First-principles data

[r2SCAN meta-GGA] zeta-Cu10Sb3: total magnetic moment per atom = 0.00 μ_B/atom